DFT results

crystal & system & functional & ionisation energy [eV] \\
\hline
Sc2PCl2I & Br substituting for I in a sheet, 1 in 4 & PBEsol & 4.6 \\